First-principles data

formula  system  functional  remark  infrared intensity I⊥ (per cell, field perpendicular to the surface plane) [km/mol]
SiO2(101) (α-cristobalite, 4.9 single silanols/nm²)  band of the bend of OH bonded to In and Si (one mode per cell) at the reacting site before the step In-O-H* + HfCl4 → In-O-HfCl3* + HCl (earlier: InMe3 binds at O-H and loses Me as CH4, then H2O replaces the grafted group's Me with OH, releasing CH4 (twice)), cell covering 1.6 square nanometres  PBEsol  not checked against measurements  90